gaseous BH(OH2), name: aquahydridoboron by PBE0-D3(BJ)//ωB97X-D3(BJ) (remark: not checked against measurements; a structure keeps a stray imaginary mode; the neutral has a lower form) → vertical ionization energy 6.98 eV, adiabatic ionization energy 6.44 eV
gaseous MoEt, name: ethylmolybdenum by PBE0-D3(BJ)//ωB97X-D3(BJ) (remark: not checked against measurements) → vertical ionization energy 7.15 eV, adiabatic ionization energy (the cation is rearranged) 6.65 eV, vertical electron affinity 0.31 eV, adiabatic electron affinity 0.33 eV, anion vertical detachment energy 0.33 eV
gaseous WH5, name: tungsten pentahydride by r2SCAN-D4//ωB97X-D3(BJ) (remark: not checked against measurements) → vertical ionization energy 8.79 eV, adiabatic ionization energy (the cation is rearranged) 8.57 eV, vertical electron affinity 0.94 eV, adiabatic electron affinity 1.30 eV, anion vertical detachment energy 2.71 eV
gaseous Ru(CO)3(py), name: tricarbonyl(pyridine)ruthenium by r2SCAN-D4//ωB97X-D3(BJ) (remark: not checked against measurements) → vertical ionization energy 7.44 eV, adiabatic ionization energy 6.66 eV, vertical electron affinity 0.92 eV, adiabatic electron affinity 1.30 eV, anion vertical detachment energy 1.42 eV
gaseous SbO2(OH), name: hydroxodioxoantimony by r2SCAN-D4//ωB97X-D3(BJ) (remark: not checked against measurements) → vertical ionization energy 11.09 eV, adiabatic ionization energy 10.77 eV, vertical electron affinity 1.63 eV, adiabatic electron affinity 3.04 eV, anion vertical detachment energy 3.66 eV
gaseous RuI2, name: ruthenium diiodide by B2GP-PLYP-D3(BJ)//ωB97X-D3(BJ) (remark: not checked against measurements) → vertical ionization energy 8.76 eV, adiabatic electron affinity 2.98 eV
gaseous Ru(CO)2(PH3), name: dicarbonyl(phosphine)ruthenium by r2SCAN-D4//ωB97X-D3(BJ) (remark: not checked against measurements) → vertical ionization energy 6.99 eV, adiabatic ionization energy 6.89 eV, vertical electron affinity 1.10 eV, adiabatic electron affinity 1.50 eV, anion vertical detachment energy 1.84 eV
gaseous SiH2(OH)2, name: dihydroxysilane by B2GP-PLYP-D3(BJ)//ωB97X-D3(BJ) (remark: not checked against measurements) → vertical ionization energy 11.67 eV, adiabatic ionization energy 10.55 eV
gaseous Ru(EtCp)Et(CO)2, name: dicarbonyl(ethyl)(ethylcyclopentadienyl)ruthenium by PBE0-D3(BJ)//ωB97X-D3(BJ) (remark: not checked against measurements) → vertical ionization energy 7.89 eV, adiabatic ionization energy 7.44 eV, adiabatic electron affinity 0.21 eV, anion vertical detachment energy 1.11 eV
gaseous IrCl2Br2, name: dibromodichloroiridium by PBE0-D3(BJ)//ωB97X-D3(BJ) (remark: not checked against measurements; a ground state's spin is unsure) → vertical ionization energy 9.17 eV, adiabatic ionization energy 8.90 eV, vertical electron affinity 3.43 eV, adiabatic electron affinity 4.40 eV
gaseous Mg(OEt)2, name: diethoxomagnesium by B2GP-PLYP-D3(BJ)//ωB97X-D3(BJ) (remark: not checked against measurements) → vertical ionization energy 9.25 eV, adiabatic ionization energy 9.09 eV, adiabatic electron affinity 0.37 eV, anion vertical detachment energy 1.23 eV
gaseous Zn(OMe)2, name: dimethoxozinc by B2GP-PLYP-D3(BJ)//ωB97X-D3(BJ) (remark: not checked against measurements) → vertical ionization energy 9.96 eV, adiabatic ionization energy 9.55 eV, adiabatic electron affinity 0.37 eV, anion vertical detachment energy 1.62 eV
gaseous Ti(NHMe)4, name: tetrakis(methylamido)titanium by ωB97M-V//ωB97X-D3(BJ) (remark: not checked against measurements) → vertical ionization energy 8.02 eV, adiabatic ionization energy 7.24 eV, adiabatic electron affinity 0.33 eV, anion vertical detachment energy 0.85 eV
gaseous AlCl2(NiPr2), name: dichloro(diisopropylamido)aluminium by ωB97M-V//ωB97X-D3(BJ) → vertical ionization energy 8.47 eV
gaseous Sn(NHMe)4, name: tetrakis(methylamido)tin by B2GP-PLYP-D3(BJ)//ωB97X-D3(BJ) (remark: not checked against measurements) → vertical ionization energy 8.09 eV, adiabatic ionization energy 7.51 eV, adiabatic electron affinity 0.10 eV, anion vertical detachment energy 1.38 eV
gaseous CF2Br, name: bromodifluoromethyl radical by ωB97M-V//ωB97X-D3(BJ) (remark: not checked against measurements) → vertical ionization energy 9.62 eV, vertical electron affinity 0.79 eV, adiabatic electron affinity 2.33 eV, anion vertical detachment energy 3.61 eV
gaseous SnF2(NH2)2, name: diamidodifluorotin by CCSD(T)//ωB97X-D3(BJ) (remark: not checked against measurements) → vertical ionization energy 10.87 eV, adiabatic ionization energy 9.73 eV, vertical electron affinity 0.21 eV, adiabatic electron affinity 1.09 eV, anion vertical detachment energy 2.63 eV
gaseous SnF(OH), name: fluoro(hydroxo)tin by CCSD(T)//ωB97X-D3(BJ) (remark: not checked against measurements) → vertical ionization energy 10.74 eV, adiabatic ionization energy 10.32 eV, vertical electron affinity 0.59 eV, adiabatic electron affinity 0.76 eV, anion vertical detachment energy 0.89 eV
gaseous RhF(OH), name: fluoro(hydroxo)rhodium by CCSD(T)//ωB97X-D3(BJ) (remark: not checked against measurements; spin-contaminated) → vertical ionization energy 10.20 eV
gaseous CaMe2, name: dimethylcalcium by PBE0-D3(BJ)//ωB97X-D3(BJ) (remark: not checked against measurements) → vertical ionization energy 7.11 eV, adiabatic ionization energy 6.91 eV, vertical electron affinity 0.58 eV, adiabatic electron affinity 0.74 eV, anion vertical detachment energy 0.76 eV
gaseous Se(NH2), name: amidoselenium by PBE0-D3(BJ)//ωB97X-D3(BJ) (remark: not checked against measurements) → vertical ionization energy 8.68 eV, adiabatic ionization energy 8.59 eV, vertical electron affinity 0.79 eV, adiabatic electron affinity 1.26 eV, anion vertical detachment energy 1.56 eV
gaseous SiMe2(OSiMe3), name: dimethyl(trimethylsiloxo)silicon by r2SCAN-D4//ωB97X-D3(BJ) (remark: not checked against measurements) → vertical ionization energy 7.11 eV, adiabatic ionization energy 5.85 eV, vertical electron affinity 0.18 eV, adiabatic electron affinity 0.87 eV, anion vertical detachment energy 1.53 eV
gaseous ZnEt(nPr), name: ethyl(propyl)zinc by ωB97M-V//ωB97X-D3(BJ) → vertical ionization energy 8.64 eV
gaseous P(SH)2, name: bis(sulfanyl)phosphorus by r2SCAN-D4//ωB97X-D3(BJ) (remark: not checked against measurements) → vertical ionization energy 7.53 eV, adiabatic ionization energy 7.40 eV, vertical electron affinity 0.68 eV, adiabatic electron affinity 1.59 eV, anion vertical detachment energy 1.95 eV